hydroxylated bixbyite Y2O3(111), with 3.1 bridging OH per nm², surface O atom (bonded to H and 3 Y; 0.6 Å below the adsorbate-free surface's top heavy atom) beside reacted HCOOH (split into CHO2 (on Y) and H (on O)), coverage 0.52 per nm² by HSE06 ΔSCF on r2SCAN+rVV10 geometries (remark: its lab check passed, but had no case like this; other products may be lower) -> O 1s core ionization energy (relative to the vacuum level of the surface with no adsorbate, calibrated using one experimental peak) 535.72 eV, oxygen 1s core-electron binding energy shift (ΔCEBE) from the same level in the substrate 2.91 eV
C_Si–H complex near the SiO2/4H-SiC(11-20) interface, 0.9 Å on the 4H-SiC side of interface 1 by HISS (remark: one site in one model; a metastable level in HSE06; its depth differs with its charge; the same calculation in HSE06 missed its lab check) -> Fermi level above the 4H-SiC VBM at which charge states +1 and 0 have equal formation energy 2.44 eV, Fermi level above the 4H-SiC VBM at which charge states 0 and -1 have equal formation energy 1.79 eV
uncovered Cu(111) substrate, one impact of a neutral 5 eV O atom, impacting along the normal, in-plane distances 0.71 Å and 1.90 Å from two uppermost Cu atoms, at 0 K by PBEsol on r2SCAN geometries (remark: not checked against measurements; one trajectory, not a mean) -> ΔE_lasting = E(relaxed slab with O) + E(whatever left it, at rest) − E(untouched slab) − E(free O) -4.88 eV
germanium (Ge) in Fd-3m, cubic, substitutional Se on the Ge site at the 90° Shockley partial dislocation, Burgers vector 1/6⟨112⟩, line along ⟨110⟩, glide plane (111), core structure: glide set, with the double-period reconstruction, one defect per 16.1 Å of line by HSE06 on r2SCAN geometries (remark: the same calculation in r2SCAN missed its lab check in Si; an electronic state is unsure) -> binding energy to the dislocation (positive = attractive) at a Fermi level 0.04 eV above the VBM 0.51 eV, binding energy to the dislocation (positive = attractive) at a Fermi level 0.61 eV above the VBM 1.45 eV
the aqueous cleavage of the Ge-O bond of Ge(OH)-OGeOH (a cluster model of GeO) by HF2⁻, 3 further explicit waters, etchant at 1 mol/L, associative path by PBE0-D3(BJ)/SMD//B3LYP-D4 (remark: this method missed its lab check) -> Gibbs free energy of the reactant complex relative to the separated reactants at 25 °C 25.3 kJ/mol, ΔG(INT1, adduct) at 25 °C relative to separated reactants -17.2 kJ/mol, relative free energy of the second transition structure (H transfer) at 25 °C, with the sum of the isolated reactants set to zero -9.6 kJ/mol, G(INT2, adduct) − G(separated reactants) at 25 °C -15.8 kJ/mol, Gibbs energy of the third transition state relative to the separated reactants (2 Ge-O bonds form and Ge-O breaks, 25 °C) 32.0 kJ/mol, free energy of the product complex with respect to the isolated reactants at 25 °C -39.6 kJ/mol
interstitial O near the interface of amorphous HfO2 on amorphous InGaZnO4, 5.9 Å into the amorphous InGaZnO4 from interface 2, bonded to 1 In + 1 O + 1 Zn at charge 0, bonded to 1 Ga + 1 In + 1 Zn at charge -2 by HISS (remark: one site in one model; shallow levels aren't counted; its depth differs with its charge) -> lowest-formation-energy charge state with the Fermi level at the valence band edge of amorphous InGaZnO4 0.00 e, q at EF = E_CBM of amorphous InGaZnO4 -2 e
alpha-quartz germania in P3121, trigonal, nearest-neighbor Al_Ge–Al_Ge pair, charge -1, spin 1/2, about C1 symmetry, nucleus: Ge with 4 O at 1.70 to 1.75 Å, 3.66 Å from the atom with the most spin by DD-PBE0 on HSE06 geometries -> germanium-73 quadrupole coupling constant (QCC) 26.7 MHz, site spin magnetisation (Voronoi-cell integration) -0.001 electrons
parallel bilayer of GaSe-type AlSe on ZrS2 with its upper layer shifted 7/12 of the cell's long diagonal from AbC CaaC stacking, labels start at the bottom plane, anions in upper case, common lattice imposed by strain, AbC AbbA falls at 1/3 by r2SCAN+rVV10 (remark: not checked against measurements) -> energy relative to AbC AbbA stacking 15.86 meV per unit cell, vertical distance between the nearest atomic planes of adjacent layers 3.279 Å, electrostatic potential step Δφ across the slab (vacuum above minus below) 79.3 mV
one H2O molecule on free-standing graphene with a four-atom hole (one C and its three neighbours) by rev-vdW-DF2 on r2SCAN+rVV10 geometries (remark: r2SCAN+rVV10 missed its lab check on the few such cases measured) -> adsorption energy at the physisorption minimum (negative for binding) -0.162 eV
GaAs (F-43m) with Al on 3.12% of the Ga sites (6.9×10²⁰ cm⁻³), periodic array of neutral dopants, at the undoped r2SCAN lattice, no spin-orbit coupling by LAK on r2SCAN geometries (remark: not checked against measurements) -> impurity potential seen by electrons 0.42 eV from EC at a crystal momentum transfer of 0.96 Å⁻¹ (rms matrix element × V_cell) 28 eV Å³
Rh(cod)Cp adsorbed on Rh(111) precovered with 7.6 CO per nm², 1.57 nm² cell, cod: 1,5-cyclooctadiene by rev-vdW-DF2 -> Bader net charge Q_ads 0.60 e, adsorbate-induced work function change -1.85 eV, top harmonic vibrational frequency of the adsorbed species 3130 1/cm
AlN(0001) with 0.75 F per top-layer Al atom, surface Al atom (bonded to 3 N, and to C of the adsorbate; 1.8 Å below the adsorbate-free surface's top heavy atom) beside intact adsorbed CO, θ = 1.00 nm⁻² by r2SCAN ΔSCF on r2SCAN+rVV10 geometries (remark: its lab check passed, but had no case like this; the slab has an unscreened polarization field; the slab's own field lowers the top's lines by roughly 0.55 eV against the substrate's; its calibration, in a metal, may not carry over; a bond of the surface opens) -> Al 2p3/2 core ionization energy (relative to the vacuum level of the surface with no adsorbate, calibrated using one experimental peak) 80.51 eV